Computed values

We ran r²SCAN+rVV10 on rev-vdW-DF2 geometries on an ordered monolayer of the carboxylic acid C5H10O2 (R-COOH → RCOO* + H*, R = butyl, H* on a surface anion) on bare monoclinic HfO2(001) (2.53 molecules per nm², 2 per cell) (remark: not checked against measurements; includes a rearrangement of the surface) and found that its energy of reaction per attached molecule starting from the unfunctionalised substrate and the gas (negative if downhill) is -3.25 eV.
When an ordered monolayer of the silanetriol C10H7F17O3Si (O-H* + R-Si(OH)3 → O-Si(OH)2R* + H2O, R = 1H,1H,2H,2H-perfluorodecyl) on α-cristobalite SiO₂(101) surface with 4.9 single silanol groups per nm² (2.45 × 10¹⁴ molecules/cm², 1 per cell) is calculated with r²SCAN+rVV10 on rev-vdW-DF2 geometries (remark: not checked against measurements; the silanes aren't cross-linked), the energy of reaction per attached molecule starting from the unfunctionalised substrate and the gas (negative if downhill) is -1.50 eV.
We ran optB88-vdW on rev-vdW-DF2 geometries on an ordered monolayer of the thiol C12H26S (R-SH → RS* + H*, R = dodecyl, H* on a surface anion) on bare wurtzite ZnO(10-10) (3.98 molecules per nm², 2 per cell) (remark: not checked against measurements) and found that its energy of reaction per attached molecule starting from the unfunctionalised substrate and the gas (negative if downhill) is -3.21 eV.
When an ordered monolayer of the alcohol C18H38O (R-OH → RO* + ½ H2, R = octadecyl) on clean copper (111) surface (3.64 × 10¹⁴ molecules/cm², 1 per cell) is calculated with optB88-vdW on rev-vdW-DF2 geometries (remark: not checked against measurements), the energy of reaction per attached molecule starting from the unfunctionalised substrate and the gas (negative if downhill) is -2.30 eV.
When an ordered monolayer of the phosphonic acid C12H27O3P (R-PO(OH)2 → RPO3* + H2, R = dodecyl) on clean ruthenium (0001) surface (3.97 × 10¹⁴ molecules/cm², 1 per cell) is calculated with BEEF-vdW on rev-vdW-DF2 geometries (remark: not checked against measurements), the energy of reaction per attached molecule starting from the unfunctionalised substrate and the gas (negative if downhill) is -2.22 eV and the substrate workfunction (WF) before SAM deposition is 5.23 eV.
We ran r²SCAN+rVV10 on rev-vdW-DF2 geometries on an ordered monolayer of the phosphonic acid C10H6F17O3P (R-PO(OH)2 → RPO3* + H2, R = 1H,1H,2H,2H-perfluorodecyl) on clean tungsten (110) surface (3.54 × 10¹⁴ molecules/cm², 1 per cell) (remark: not checked against measurements) and found that its energy of reaction per attached molecule starting from the unfunctionalised substrate and the gas (negative if downhill) is -4.32 eV and its substrate workfunction (WF) before SAM deposition is 5.02 eV.
We ran optB88-vdW on rev-vdW-DF2 geometries on an ordered monolayer of the carboxylic acid C5H10O2 (R-COOH → RCOO* + H*, R = butyl, H* on a surface anion) on bare α-Al2O3(0001) (5.11 molecules per nm², 1 per cell) (remark: not checked against measurements) and found that its energy of reaction per attached molecule starting from the unfunctionalised substrate and the gas (negative if downhill) is -2.71 eV.
We ran rev-vdW-DF2 on an ordered monolayer of the amine C18H39N (R-NH2 → RNH2*, R = octadecyl) on bare Co(0001) (4.76 molecules per nm², 1 per cell) (remark: not checked against measurements) and found that its energy of reaction per attached molecule starting from the unfunctionalised substrate and the gas (negative if downhill) is -2.21 eV, its areal reaction energy ΔE/A (uncoated surface and gas as reference, ΔE < 0 favorable) is -10.5 eV/nm² and its substrate workfunction (WF) before SAM deposition is 5.23 eV.
When an ordered monolayer of the thiol C18H38S (R-SH → RS* + H*, R = octadecyl, H* on a surface anion) on bare monoclinic ZrO2(-111) (2.25 molecules per nm², 1 per cell) is calculated with r²SCAN+rVV10 on rev-vdW-DF2 geometries (remark: not checked against measurements), the energy of reaction per attached molecule starting from the unfunctionalised substrate and the gas (negative if downhill) is -3.08 eV.
When an ordered monolayer of the thiol C18H38S (R-SH → RS* + ½ H2, R = octadecyl) on clean platinum (111) surface (3.75 × 10¹⁴ molecules/cm², 1 per cell) is calculated with optB88-vdW on rev-vdW-DF2 geometries (remark: not checked against measurements), the energy of reaction per attached molecule starting from the unfunctionalised substrate and the gas (negative if downhill) is -3.61 eV.
We ran rev-vdW-DF2 on an ordered monolayer of the thiol C2H6S (R-SH → RS* + ½ H2, R = ethyl) on bare Au(111) (3.92 molecules per nm², 2 per cell) (remark: not checked against measurements; without the metal adatoms that real thiolates bind; without the herringbone reconstruction) and found that its energy of reaction per attached molecule starting from the unfunctionalised substrate and the gas (negative if downhill) is -0.66 eV and its areal reaction energy ΔE/A (uncoated surface and gas as reference, ΔE < 0 favorable) is -2.6 eV/nm².
We ran BEEF-vdW on rev-vdW-DF2 geometries on an ordered monolayer of the thiol C12H26S (R-SH → RS* + ½ H2, R = dodecyl) on clean molybdenum (110) surface (4.77 × 10¹⁴ molecules/cm², 1 per cell) (remark: not checked against measurements) and found that its energy of reaction per attached molecule starting from the unfunctionalised substrate and the gas (negative if downhill) is -2.91 eV and its substrate workfunction (WF) before SAM deposition is 4.79 eV.
We ran r²SCAN+rVV10 on rev-vdW-DF2 geometries on an ordered monolayer of the phosphonic acid C10H6F17O3P (R-PO(OH)2 → RPO3H* + ½ H2, R = 1H,1H,2H,2H-perfluorodecyl) on bare TiN(100) (3.74 molecules per nm², 2 per cell) (remark: not checked against measurements) and found that its energy of reaction per attached molecule starting from the unfunctionalised substrate and the gas (negative if downhill) is -4.02 eV and its substrate workfunction (WF) before SAM deposition is 2.78 eV.
When an ordered monolayer of the amine C18H39N (R-NH2 → RNH2*, R = octadecyl) on (001) face of bare monoclinic WO₃ (1.84 × 10¹⁴ molecules/cm², 1 per cell) is calculated with rev-vdW-DF2 (remark: not checked against measurements), the energy of reaction per attached molecule starting from the unfunctionalised substrate and the gas (negative if downhill) is -2.84 eV and the areal reaction energy ΔE/A (uncoated surface and gas as reference, ΔE < 0 favorable) is -5.2 eV/nm².
We ran optB88-vdW on rev-vdW-DF2 geometries on an ordered monolayer of the thiol C6HF5S (R-SH → RS* + H*, R = pentafluorophenyl, H* on a surface anion) on bare Cu₂O(111) surface (3.23 × 10¹⁴ molecules/cm², 2 per cell) (remark: not checked against measurements; a non-stoichiometric surface may be more stable; the molecules pull a cation off the surface, and may etch it) and found that its energy of reaction per attached molecule starting from the unfunctionalised substrate and the gas (negative if downhill) is -2.37 eV.
When an ordered monolayer of the thiol C8H18S (R-SH → RS* + H*, R = octyl, H* on a surface anion) on bare AlN(101̄0) surface (4.32 × 10¹⁴ molecules/cm², 2 per cell) is calculated with rev-vdW-DF2 (remark: not checked against measurements), the energy of reaction per attached molecule starting from the unfunctionalised substrate and the gas (negative if downhill) is -3.53 eV and the areal reaction energy ΔE/A (uncoated surface and gas as reference, ΔE < 0 favorable) is -15.3 eV/nm².
When an ordered monolayer of the thiol C18H38S (R-SH → RS* + H*, R = octadecyl, H* on a surface anion) on adsorbate-free anatase TiO₂(101) (2.58 × 10¹⁴ molecules/cm², 1 per cell) is calculated with rev-vdW-DF2 (remark: not checked against measurements; protons moved, so the layer isn't quite the equation's product), the energy of reaction per attached molecule starting from the unfunctionalised substrate and the gas (negative if downhill) is -2.27 eV and the areal reaction energy ΔE/A (uncoated surface and gas as reference, ΔE < 0 favorable) is -5.9 eV/nm².
We ran optB88-vdW on rev-vdW-DF2 geometries on an ordered monolayer of the thiol C12H26S (R-SH → RS* + ½ H2, R = dodecyl) on clean silver (111) surface (5.56 × 10¹⁴ molecules/cm², 2 per cell) (remark: not checked against measurements; without the metal adatoms that real thiolates bind) and found that its energy of reaction per attached molecule starting from the unfunctionalised substrate and the gas (negative if downhill) is -2.04 eV.